First-principles data

r2SCAN+rVV10 predicts that the band of the antisymmetric Si-O stretch of O bonded to two Si (the higher in wavenumber of 2 such; one mode per cell) at the reacting site after the step O-H* + O-SiMe2(NMe2)* → (O)2SiMe2* + HNMe2 (earlier: SiMe2(NMe2)2 binds at O-H and loses NMe2 as HNMe2) on amorphous SiO2 with 4.1 OH per nm² (1.5 nm² cell) (remark: one small patch, and a learned potential made the glass; the product may have lower forms) has an average interatomic distance in the bonds that stretch of 1.633 Å, a longitudinal Cartesian force constant between the bonded atoms of 24.4 eV/Å² and a fraction of the band's vibrational character from the assigned motion of 62 %. r2SCAN+rVV10 predicts that the band of the Si-C stretch of CH3 bonded to Si (mixed with the wag of SiH2 bonded to C and Ge; one mode per cell) at the reacting site after the step SiH3CH3(g) → SiH2CH3* + H* (at the two atoms of one dimer (bare Ge and bare Ge)) on otherwise H-terminated Si(001)-2×1 (A_cell = 2.4 nm²) (remark: the product may have lower forms) has an average interatomic distance in the bonds that stretch of 1.869 Å, a longitudinal Cartesian force constant between the bonded atoms of 14.4 eV/Å² and a fraction of the band's vibrational character from the assigned motion of 61 %.